With r2SCAN shifted to the HSE06 gap, we obtain for Ca3SiN3H (space group C2/c) a direct-transition absorption onset at α = 1 × 10⁴ cm⁻¹ of 3.72 eV, a calculated blueshift of the absorption onset from the bandgap of 0.19 eV, a direct-transition absorption onset at α = 10 × 10⁴ cm⁻¹ of 4.02 eV, an optical absorption coefficient for vertical transitions at a wavelength of 589 nm of 0.00 per μm and an ideal solar cell efficiency for a 0.5 μm thick absorber with direct absorption only of 0.5 %.

With r2SCAN+U, we obtain for inverse weberite MnFeF5·2H2O an elastic constant C11 of 140 GPa, an elastic constant C12 of 53.6 GPa, an elastic constant C13 of 36.9 GPa, an elastic constant C22 of 86.4 GPa, an elastic constant C23 of 35.6 GPa and an elastic constant C33 of 67.0 GPa.

With r2SCAN+U, we obtain for kieserite-type NiSeO4·H2O an elastic constant C44 of 30.7 GPa, an elastic constant C55 of 41.1 GPa, an elastic constant C66 of 20.2 GPa, an elastic constant C15 of 24.9 GPa, an elastic constant C25 of 9.7 GPa and an elastic constant C35 of 11.4 GPa.

With r2SCAN+rVV10, we obtain for La7ZnP2 (space group Pmc21, No. 26) an E_f of -0.77 eV atom⁻¹.

Calculations on La8GeAs3Te4 (space group R-3m, No. 166) with r2SCAN+rVV10 yield an E_f of -1.81 eV atom⁻¹.

Calculations on Ti5Nb5As6 (space group Amm2, No. 38) with r²SCAN yield a density of states at the Fermi level of 0.57 per eV per atom.

Calculations on Sc(O2)(PO4) (space group P21/c, No. 14) with r²SCAN yield a maximum spin moment within an atomic sphere of 0.55 μ_B and a relative energy of the lowest-lying non-altermagnetic spin structure (lowest altermagnet taken as zero) of -59 meV per magnetic atom.

With r2SCAN+rVV10, we obtain for GeSeS (space group Pmm2, No. 25) a calculated bandgap energy of 0.27 eV.

Calculations on K2ZnHfO4 (space group I-4, No. 82) with r²SCAN yield an electron occupation of the 3p subshell per potassium atom of 6.0, an occupied K 3p band centre relative to the VBM of -12.22 eV, an electron occupation of the 3d subshell per zinc atom of 10, an occupied Zn 3d band centre relative to the VBM of -3.98 eV, an electron occupation of the 5d subshell per hafnium atom of 1.9 and an occupied Hf 5d band centre relative to the VBM of -2.18 eV.

Calculations on ZnAu2O4 (space group I41/amd) with r²SCAN yield an energy above hull (E_hull) of 91 meV atom⁻¹, a cohesive energy of 3.33 eV atom⁻¹, a mass per unit volume of 8.76 g/cm^3 and a DFT+SOC formation energy of -0.546 eV atom⁻¹.

With r²SCAN, we obtain for BaPt3Ge3 (space group Pm-3n, No. 223) a density of states at the Fermi level of 0.48 per eV per atom.

Calculations on NpCu4Al8 (space group I4/mmm) with r²SCAN yield an electron occupation of the 3p subshell per aluminum atom of 2.3 and a centre of gravity of the occupied Al 3p states with respect to the Fermi energy of -4.32 eV.